Computed values

compound; symmetry; theory; remark; E_mix (ref. Ga₃P₂Sb and Ga₃N₂Sb, both Cm) [meV/atom]
Ga₃PNSb; Cm, No. 8; r²SCAN; doubtful: the cell and its end members may not have kept one structure; 162.3